formula & symmetry & system & theory & remark & result & measured \\
\hline
Ti2VO5 & C2/c & - & hybrid DFT (HSE06) & - & theoretical minimum vertical gap between the valence and conduction bands 1.39 eV; mass density 4.44 g/cc; formation energy with respect to competing phases 18 meV atom⁻¹ & - \\
švenekite (As$_2$CaH$_4$O$_8$) & - & (010) surface & r²SCAN+rVV10 & - & surface energy 0.45 J/m2 & - \\
C$_4$Hf$_3$Nb & R$\bar{3}$m, #166 & - & DFT (r2SCAN) & - & shear modulus G 206 GPa; Young's modulus of elasticity 490 GPa & - \\
Mn3CoSi & P213 & - & r²SCAN+DMFT at 600 K with a fixed double counting, paramagnetic & - & DMFT spectral gap in the paramagnetic state 0.0 eV; largest equal-time local moment along one axis in DMFT 2.89 Bohr magnetons; maximum single-axis long-lived local moment of the paramagnetic phase from DMFT 2.30 Bohr magnetons & - \\
L21 MnNi$_2$Sb(110) surface & - & - & DFT (r2SCAN) & - & work function Φ 4.39 eV & - \\
CFO$_2$Rb & P2$_1$/c, #14 & - & DFT (r2SCAN) & - & E$_{form}$ -1.96 eV/atom & - \\
Ca$_3$Ge$_3$Zn$_2$ & Cmcm, #63 & - & DFT (r2SCAN) & - & magnetization M 0.00 μB/atom & - \\
Nb$_{13}$Ti$_3$ & Amm2, #38 & - & DFT (r2SCAN) & - & theoretical E$_g$ 0.00 eV & - \\
As$_4$Cu$_6$Sr & I4/mmm, #139 & - & optB86b-vdW & - & volume per atom 16.8 Å³/atom & - \\
wurtzite-derived Mg2SbN3 & Cmc21 & - & DFT (r2SCAN) & - & volume per atom 13.5 Å³/atom & - \\
SmCrTeO6 & P-31c & - & PBE0 & 4f levels left out & theoretical E$_g$ 5.35 eV & - \\
α-OSn(001) surface & P4/nmm, #129 & - & r²SCAN+rVV10 & - & ionization energy 4.43 eV & OSn (P4/nmm): ionisation energy 4.65 eV (film, p-type, measured in air, photoelectron spectroscopy in air) \\